Computed values

At the r²SCAN+rVV10 level, a nanosheet of ZrSnS₂Se₂ (space group Pm) (2 layers thick) shows a work function of 6.11 eV.
At the PBEsol level, a (010)-oriented Pt2Mo-type VNi₂ surface (space group Immm) (t_film = 3.5 Å) shows a work function of 4.70 eV.
According to LDA, the (111) surface of Cu (space group Fm-3m) (12.4 Å film) has a work function of 5.18 eV. Experiment gives it a work function of 4.94 eV (single crystal, (111) face, clean surface).
At the LAK level, the (001) surface of fcc Yb (space group Fm-3m) (16.1 Å film) shows a work function of 2.64 eV. Measurements on Yb (Fm-3m) find a work function of 2.6 eV (approximate value).
According to WC, a (100)-oriented ordered Ta₀.₅Nb₀.₅N surface (space group Imm2) (t_film = 7.3 Å) has a work function of 3.90 eV.
At the PBE level, a (110) film of GaSb (about 9 Å thick, with N for the outermost Sb) shows a work function of 4.79 eV.
At the vdW-DF-cx level, the (010) surface of Ru2PAs (space group Pmc21) (19.4 Å film) shows a work function of 3.99 eV.
According to WC, a (100)-oriented LiAg₃ surface (space group I4/mmm) (t_film = 8.0 Å) has a work function of 3.88 eV.
According to PBE, the (110) surface of fluorite-type LuH2 (space group Fm-3m) (5.3 Å film) has a work function of 2.12 eV.
At the PBEsol level, a (100)-oriented ScIrSi₃ surface (space group I4mm) (t_film = 6.1 Å) shows a work function of 4.49 eV.
At the PBEsol level, a (001) surface slab of manganese diselenide (thickness ≈ 9 Å, Te substituted for the outermost Se) shows a work function of 4.59 eV.
At the r2SCAN level, a (001)-oriented titanium nitride surface (t_film = 6.3 Å) shows a work function of 2.77 eV. Measurements on TiN (Fm-3m) find a work function of 4.7 eV.